DFT (r2SCAN) gives clathrate-II CsNa2Si17 an elastic constant (C11) of 163 GPa, an elastic constant (C12) of 40.7 GPa and an elastic constant (C44) of 57.8 GPa.
DFT (r2SCAN) predicts that intermetallic Zr2Ti3Ir [R-3m] has a plasma frequency of 2.98 eV, a rms Fermi velocity of 2.44 ×10⁵ m/s, a resistivity times mean free path of 14.7 ×10⁻¹⁶ Ω m², a lowest plasma frequency of 2.84 eV, a highest plasma frequency of 3.24 eV and a resistivity times mean free path along best axis of 13.6 ×10⁻¹⁶ Ω m².